Ba2HgMnS4 [P4/mmm], +4.5% shear strain between [100] and [001] | DFT (PBE) | net magnetization 0.5 μB per atom
IrCo3 [Cmc21] | DFT (PBE) | net magnetization 1.3 μB per atom
Co3Cu [I4/mmm], -0.8% biaxial strain in the (110) plane | DFT (PBEsol) | net magnetization 1.2 μB per atom
KLaO6Ru2 [P4/mmm] | DFT (PBE) (remark: doubtful) | net magnetization 0.1 μB per atom
MnNiP [Pnma] | DFT-LDA | net magnetization 0.6 μB per atom
VTaO4 [Cmmm] | BLYP | net magnetization 0.3 μB per atom
MnO6Sr2Ti [Fm-3m], +1.8% shear strain between [001] and [110] | DFT-LDA | net magnetization 0.3 μB per atom
AgAl2Ti [Fm-3m] | DFT (PBE) | net magnetization 0.2 μB per atom